Computed values

| crystal | space group | case | theory | remark | result |
|---|---|---|---|---|---|
| orthorhombic BaSrCdAs2(010) | Cmc21 | 8.7 Å film | hybrid DFT (HSE06) | - | theoretical smallest direct gap 1.203 eV |
| monoclinic HfSnS3Te | Cm | neutral Sn-on-S antisite (Sn_S) (site 2 of 6), 24-atom cell | vdW-DF-C09 | - | density of states within about 0.4 eV of the Fermi level 0.191 states/eV per atom |
| tetragonal LaRhPtAl2(100) | P4/nmm | 6.5 Å film | DFT (PBEsol) | doubtful | density of states within about 0.2 eV of the Fermi level 0.761 states/eV per atom |
| Ca2AgInSe4 | I-42m | - | optB88-vdW | - | volume 31.8 Å³/atom |